a free-standing (010) film of 6 cation layers cut from polar orthorhombic (Pca21) Hf0.5Zr0.5O2, polar axis c, Hf and Zr in alternate planes, with 3 H2O taken up on each face per 27 Å² cell by one-shot HSE06 on r²SCAN+rVV10 orbitals and geometries (remark: the same calculation in r2SCAN+rVV10 missed its lab check) → surface energy (mean of both faces, relative to the crystal and free H2O at 0 K) -0.33 J/m^2
reaction Rh(CH2CHCH2)(CO)2* → Rh(CH2CHCH2)(CO)* + CO* on Si-terminated MnP-type RhSi(011) (axes b < a < c) precovered with 7.6 CH3 per nm², 1.58 nm² cell by harmonic transition-state theory on RPBE//rev-vdW-DF2 (remark: the barrier may be far too high, as the path may not begin at the reactant's lowest pose; the layer rearranges into a higher form than its reference, and a lower one may exist; the search may have missed a lower arrangement of the layer; may be too fast, as any rise to the separated fragments isn't counted) → log10 of the reactive sticking coefficient at 300 °C, neglecting site blocking by the layer -37.4
gaseous InMe(SiMe3), name: methyl(trimethylsilyl)indium by binary-encounter-Bethe (BEB) theory on G0W0 levels//ωB97X-D3(BJ) (remark: not checked against measurements) → Maxwellian-averaged ionization rate coefficient at an electron temperature of 2 eV 1.6e-15 m³/s, Maxwellian-averaged ionization rate coefficient at an electron temperature of 3 eV 8.2e-15 m³/s, Maxwellian-averaged ionization rate coefficient at an electron temperature of 5 eV 4e-14 m³/s, Maxwellian-averaged ionization rate coefficient at an electron temperature of 10 eV 1.8e-13 m³/s
rhombohedral LaAlO3 [R-3c], Mn on Al's site, net spin 4 μB at charge 0 and 5 μB at charge -1 by r²SCAN → generalized coordinate change ΔQ, charge states 0/-1 2.75 amu^½ Å, peak atomic displacement for the 0/-1 charge-state pair 0.16 Å
cobalt disilicide (CoSi₂) [Fm3̄m], cleavage along the (210) plane, fluorite-type structure, cut between atomic planes 0.59 Å apart, with Co outermost on one side and Si on the other by r²SCAN → number of broken bonds per unit area 44.4 per nm², longitudinal modulus along the plane normal 301 GPa
initially bare Nb(110), after adsorbing 4.3 I per nm², reaction 1/2 I2(g) → I(surface), 0.92 nm² cell by r²SCAN+rVV10 (remark: this method missed its lab check) → mean energy of reaction for building up this coverage from zero -3.20 eV, average reaction energy from 3.3 per nm² to this coverage -3.05 eV
amorphous Ga-Zn oxide (Ga:Zn = 5:1), O atom (of a hydroxyl; neighbours Ga at 1.86 Å (which has 5 O), Ga at 1.94 Å (5 O); H at 0.997 Å; 1.0 Å from the defect) at interstitial H (charge +1; as a hydroxyl; nearest metals Ga at 2.3 Å, Ga at 2.3 Å, Ga at 2.5 Å, Ga at 3.3 Å and Ga at 3.3 Å) by r²SCAN with half a core hole (remark: such values missed their lab check; a learned potential made the glass) → shift in the O K-edge absorption threshold with respect to the same atom without the defect 1.57 eV, O K-edge absorption centroid shift relative to the same atom without the defect 1.50 eV
titanium (Ti) [P6₃/mmc], P in an interstitial position, under 1 bar each of PH3 and H2, if no compound forms by PBEsol on rescaled r²SCAN geometries (remark: not checked against measurements; beyond the dilute limit, so only a formal value) → base-10 logarithm of the solid solubility of phosphorus at 100 °C in atoms per matrix atom 15.5, base-10 logarithm of the solid solubility of phosphorus at 400 °C in atoms per matrix atom 8.8, base-10 logarithm of the solid solubility of phosphorus at 800 °C in atoms per matrix atom 5.9